Calculated properties

At the LDA level, the (010) surface plane of orthorhombic CrWB₂ (space group Amm2, no. 38) (film thickness 6.1 Å) (remark: doubtful) shows an average nearest-neighbor distance of 1.964 angstrom, a height difference between the highest and lowest nuclei in the film of 4.556 angstrom and a smallest interatomic separation of 1.720 angstrom.
At the MACE-MPA-0 (machine-learned potential) level, the (010) surface plane of orthorhombic La₂CdSi (space group Amm2, no. 38) (film thickness 4.5 Å) shows an E_surf of 0.74 J m-2.
Experiment gives Pd (fcc, Fm-3m) a mean surface energy of 2.1 J/m². According to optB86b-vdW, the (0001) surface plane of hexagonal close-packed Pd (film thickness 9.1 Å) has an E_surf of 1.66 J m-2.
According to HSEsol, a sheet of GeBiSbTe4 (space group R3m) (1 layer) (remark: doubtful) has an ionization energy of 5.45 eV.
According to PBEsol, the (001) surface plane of orthorhombic TaGe₂ (space group Fddd, no. 70) (film thickness 4.4 Å) has an E_surf of 1.72 J m-2.
According to PBEsol, Ca substituting for Na in elpasolite Cs2NaLaCl6 (space group Fm-3m) (1 in 4) has an a of 10.91 angstrom, a ⟨d⟩ from the doped site to its 6 NNs of 2.677 angstrom and an atomic volume change ΔΩ/Ω0 of 0.101 %.
At the PBE level, monoclinic PbSi₃C₂Ge₂ (space group Pm, no. 6) shows a theoretical density of 5.461 g/cm3, an average nearest-neighbor distance of 2.131 angstrom, an a of 6.240 angstrom, a b of 3.196 angstrom, a c of 14.32 angstrom and a β (conventional cell) of 101.1 deg.
At the LDA level, the (101̄0) surface plane of trigonal ordered Sn₀.₅Si₁.₅Ge₃Pb (space group P31m, no. 157) (film thickness 6.2 Å) shows a WF of 4.17 eV.
According to PBEsol, a neutral Sn interstitial in SnSi4C5 (space group P3m1) (30-atom cell) has a largest displacement of a host atom of 1.482 angstrom.
At the LDA level, rhombohedral ordered ZnSe₀.₈Te₀.₂ (space group R3m, no. 160) shows an E_f of -0.59 eV per atom.
According to PBE, Ti on the Ta site in tetragonal ZrTaC₂ (space group P4/mmm, no. 123) (1-in-8 doping, with -1.6% equibiaxial strain parallel to (001)) has an a of 3.193 angstrom, a c of 4.592 angstrom, a ⟨d⟩ from the doped site to its 6 NNs of 2.273 angstrom and an atomic volume change ΔΩ/Ω0 of -0.127 %.
At the PBE+D3 level, the (110) surface plane of tetragonal LiCuO (space group I4/mmm, no. 139) (film thickness 12.0 Å) shows an EA of 2.41 eV.
According to PBEsol, a neutral S antisite on the Se site in orthorhombic ordered Cd₀.₇₅Zn₀.₂₅S₀.₇₅Se₀.₂₅ (space group Ima2, no. 46) (supercell size: 32 atoms) has an average outward displacement of the defect's nearest neighbors of -0.082 angstrom and a largest displacement of a host atom of 0.091 angstrom.
According to PBEsol, orthorhombic ordered Hf₀.₅Ti₀.₅VO₄ (space group C222, no. 21) has a magnetic moment of 0.16 Bohr magnetons per atom.
At the PET-OMAD-S (machine-learned potential) level, rhombohedral ordered Mg₀.₁₂₅Hg₀.₃₇₅Zn₀.₅S (space group R3m, no. 160) shows an elastic tensor component C44 of 20.31 GPa, a maximum phonon frequency at Γ (simulation cell) of 358.4 cm-1, a HgZnS₂–MgZnS₂ mixing energy (R3m endmembers as reference) of -0.600 meV atom⁻¹, a ν_VRH of 0.343, a polycrystalline P-wave velocity of 4.189 km s⁻¹ and a speed of sound (shear waves, polycrystal) of 2.049 km s⁻¹.
According to PBE, cubic WAl₁₂ (space group Im3̄, no. 204) has a density of states N(E) averaged over approximately EF ± 0.4 eV of 0.314 states/eV per atom.
At the r²SCAN level, Sb on the Si site in orthorhombic TiSi (space group Cmmm, no. 65) (substituted fraction x = 1/16) shows an a of 3.630 angstrom, a b of 4.323 angstrom, a c of 3.795 angstrom, a ⟨d⟩ from the doped site to its 12 NNs of 2.884 angstrom and an atomic volume change ΔΩ/Ω0 of 3.198 %.
According to PBE, the (110) surface plane of tetragonal ordered Si₀.₅Sn₀.₂₅Ge₀.₂₅ (space group P4/mmm, no. 123) (film thickness 5.4 Å) (remark: doubtful) has a density of states N(E) averaged over approximately EF ± 0.2 eV of 0.373 states/eV per atom.
According to PBE, a (101̄0)-oriented film of NbN (thickness ≈ 8 Å, Ta substituted for the outermost Nb) has a WF of 3.96 eV.
According to PBE, a (11-20) film of CsRbI2 (about 11 Å thick ({110} on the underlying cubic axes), with Tl for the outermost Rb) has a theoretical energy gap of 3.48 eV.
At the PW91 level, a (001)-oriented film of In₂Sn (t_film ≈ 7 Å, surface ∥ parent {110}_tet, Cd replacing the outermost In) shows a density of states N(E) averaged over approximately EF ± 0.2 eV of 0.536 states/eV per atom.
According to WC, cubic Si₅C₃ (space group P4̄3m, no. 215) has a maximum phonon frequency at Γ (simulation cell) of 661.6 cm-1 and an alloy formation energy referenced to the Fd3̄m phases of silicon and carbon of 157.6 meV atom⁻¹.
According to LDA, monoclinic NbSnS₂Se₂ (space group Cm, no. 8) has a density of states N(E) averaged over approximately EF ± 0.2 eV of 0.395 states/eV per atom.
According to r²SCAN, a free-standing 2D crystal of ordered Sb₂Se₀.₅Te₂.₅ has an ionization energy of 5.08 eV.